DFT results

Within Boltzmann equation in r²SCAN+rVV10, CdZn2Te3 (Imm2, no. 44) (temperature: 300) is found to have an average lattice thermal conductivity at 300 K from the Boltzmann transport equation with r2SCAN of 6.82 W/(m K), a worst-direction phonon thermal conductivity kph at 300 K (Boltzmann transport, r2SCAN) of 6.31 W/(m K), a max-to-min anisotropy ratio of the phonon thermal conductivity at 300 K from r²SCAN BTE calculations of 1.17, a mean relative phonon linewidth at 300 K (dispersion-corrected r2SCAN) of 1.3 % and a relative coherence contribution to the lattice thermal conductivity at 300 K (BTE, r2SCAN) of 1.11 %.
ordered Cs0.5Rb0.5O (P-62m, no. 189) was studied in PBEsol, with HSE06's band energies, where its weighted electron mobility μ(m*_DOS/me)^(3/2) equals 9 cm2/V·s and its electron mobility along the c axis of a tetragonal, trigonal or hexagonal crystal equals 11 cm2/V·s.